Computed values

When an ordered substitutional alloy with Zn occupying 1/8 of the Ga sites in GaAs (F4̄3m) (neutral Ga7ZnAs8 cell of symmetry F-43m, in tension along [111], other stresses relaxed) is calculated with RPBE (remark: not checked against measurements; earlier instabilities weren't tested), the ideal tensile strength (ITS, first local maximum in true stress) is 9.72 GPa, the critical engineering strain εc at peak tensile stress is 15 % and the ideal tensile strength change (σ_alloy − σ_host)/σ_host is 1.6 %.
We ran PBE0-D3(BJ) on gaseous SeMePh and found that its min. d(Se-C) (central atom–ligand) is 1.901 Å, its longest Se-C bond length, centre to ligand is 1.934 Å, its intrinsic atomic orbital charge on the central Se is 0.21 e and its Bader charge of the central Se atom is 0.26 e.
We ran a mean-field microkinetic model on RPBE//rev-vdW-DF2 (worse than guessing on published processes) on thermal ALD of CoSi₂ on Si-terminated CoSi₂(111) using Co(Me-amd)2 followed by SiH₄ and then H₂ (doses: 10 Pa for 2 s then 100 Pa for 10 s then 100 Pa for 10 s, with 5 s purges, Me-amd: N,N'-dimethylacetamidinate) (remark: this model missed its lab check; growth from the precursor alone may be false; the precursor already loosens a ligand as it lands; the model has no sink for the precursor's carbon, so any that stays limits growth; a dose's limit may be the assumed depth at some temperatures) and found that its minimum temperature of the ALD window, scanned from 50 to 400 °C is 325 °C.
We ran rev-vdW-DF2 on hexafluoroacetylacetone (enol) adsorbed on bare W(110) (coverage 0.88 per nm², intact) (remark: the same calculation in r2SCAN+rVV10 missed its lab check) and found that its adsorption energy, negative when adsorption is favourable is -3.24 eV.